DFT results

Task: estimate the r2SCAN meta-GGA result for (111) cleavage through a layer of substitutional Ni on Cu sites in cubic copper (Cu) [Fm-3m] (4.52 Ni atoms/nm² (1 per 4 primitive surface cells), charge-neutral supercell, cleaved between atomic layers 2.06 Å apart) (remark: this method missed its lab check).
Answer: change in relaxed work of separation per Ni atom (bulk-to-surface segregation energy, negative if embrittling) 0.26 eV and change in relaxed work of separation ΔW_sep/W_sep,0 relative to the pure crystal 5.9 %